Formula & System & Theory & Remark & Result \\
\hline
F at the Σ19 (116)[1-10] symmetric tilt grain boundary in bcc Mo & most stable site, one solute atom per 0.61 nm² & r2SCAN & - & distance from the F solute to the nearest Mo atom 2.21 Å; atoms-in-molecules (AIM) charge of the F solute atom -0.83 e; Voronoi volume of the F solute 14.7 Å³ \\
interfacial F at coincident Mo(110)/Ru(0001) & most stable site, 1 solute atom per 1.05 nm² of interface area, commensurate at 15:16 surface cells, rotation 24.7°, ε(Ru) = 3% and 0.9% & r2SCAN & an idealized interface, with no sites tried inside the Ru & distance from the F solute to the nearest Mo atom 2.16 Å; distance from the F solute to the nearest Ru atom 2.73 Å; atoms-in-molecules (AIM) charge of the F solute atom -0.78 e; Voronoi volume of the F solute 14.8 Å³ \\